Calculated properties

| Compound | Symmetry | Case | Functional | Remark | Result |
|---|---|---|---|---|---|
| hydrogen-terminated germanium (100)-(2×1) with one hydrogen atom at each end of every dimer | - | band of the N-C stretch of CH2 bonded to C and N (mixed with the N-C stretch of CH3 bonded to N; the lower in wavenumber of 2 such; one mode per cell) at the reacting site after the step Ge-H* + Hf(NEtMe)4 → Ge-Hf(NEtMe)3* + HNEtMe, A_cell = 1.3 nm² | rev-vdW-DF2 | the product may have lower forms | average interatomic distance in the bonds that stretch 1.459 Å |
| non-crystalline In-Ga oxide of metal composition In:Ga = 1:1 | - | O atom (bonded to 3 Ga; 3.12 Å from the defect) at interstitial H (charge +1; as a hydroxyl; nearest metals Ga at 2.4 Å, In at 2.6 Å, In at 2.6 Å, In at 2.7 Å and In at 2.9 Å) | DFT-r2SCAN | such values missed their lab check; a learned potential made the glass | ¹⁷O QCC (C_Q) 5.03 MHz; EFG asymmetry parameter η 0.53 |
| amorphous In2O3 | - | O atom (bonded to 3 In; to 4 In without the defect; 3.10 Å from the defect) at interstitial H (charge -1; as H on metal; nearest metals In at 2.0 Å, In at 2.1 Å, In at 2.4 Å, In at 2.8 Å and In at 3.3 Å) | LAK on r2SCAN geometries | such values missed their lab check; a learned potential made the glass; usually not the lowest form at this charge | ¹⁷O QCC (C_Q) 4.61 MHz |
| α-AlF3(01-12) with one added AlF3 unit | - | ligand transfer F* + AlCl3 → Cl* + AlFCl2, which hands Cl to the added Al atom (originally bonded to 5 F), 1.92 nm² cell | HSE06-D3(BJ)//r2SCAN+rVV10 | r2SCAN+rVV10 missed its lab check on barriers; a higher saddle may lie on the way; a lower path may exist; the barrier may be largely the molecule's release from another site | forward activation barrier starting from the adsorbed reactant 1.89 eV; transition-state energy relative to the separated reactants -0.53 eV; activation energy of the reverse reaction, measured from the adsorbed products 0.95 eV |
| amorphous InGaZnO4 (cooled at 3 K/ps) | - | In atom (bonded to 5 O; 3.81 Å from the defect) at interstitial H (charge -1; as H on metal; nearest metals Zn at 1.6 Å, Ga at 1.7 Å, Zn at 3.0 Å, Ga at 3.2 Å and In at 3.3 Å) | HSE06 on r2SCAN geometries | such values missed their lab check, which had only other elements; a learned potential made the glass; usually not the lowest form at this charge | QCC C_Q for In-115 -268 MHz |
| baddeleyite-type hafnium dioxide | - | Sc_Hf-V_O, O site type: 3 × Hf at mean 2.08 Å, spin polarization 0 μB at q = +1 and 1 μB at q = 0, metastable minimum used for q = 0 | DD-r2SCAN | such values missed their lab check | vertical luminescence energy for conduction-band electron capture, initial defect charge +1 0.77 eV; vertical absorption energy for exciting an electron from the defect at charge 0 to the conduction band 3.40 eV |
| parallel GaSe-type AlSe/PtSe2 heterobilayer (AlSe on top) in AbC/BccB stacking | - | stacking notation starts at the bottom, capitals mark anions, common in-plane lattice imposed on the layers | r2SCAN+rVV10 | not checked against measurements | energy relative to AbC AbbA stacking -1.85 meV per unit cell; interlayer spacing d (between the facing atomic planes) 3.278 Å; electrostatic potential of the top vacuum region relative to the bottom one 147.2 mV; rigid-layer shear mode frequency 13.7 cm-1; interlayer breathing mode of rigid layers 27.4 cm-1; net electron gain of the top layer from the bottom layer -4.12 ×10¹² cm⁻² |
| rhombohedral LaAlO3 | R-3c | Ca on La's site next to interstitial H, in its lowest form at each charge | HSEsol | rough, as the host's stress is far from linear; the pair may not be bound; not checked against measurements | relaxation volume ΔV_rel of the -2 charge state, Fermi energy at the valence band edge 4.7 Å³; relaxation volume (charge state -2, electron reservoir at the CBM) 8.2 Å³; linear strain dependence of the formation energy under in-plane biaxial tension on (001), defect charge -2, Fermi level pinned at the valence band edge -6 meV/%; minimum ∂E_form/∂ε over orientations, uniaxial tension along [100] with lateral relaxation, charge state -2, Fermi level at Ev -148 meV/%; max ∂E_form/∂ε for [100] uniaxial stress, tension positive, maximum taken over orientations, charge state q = -2, εF = VBM 74 meV/% |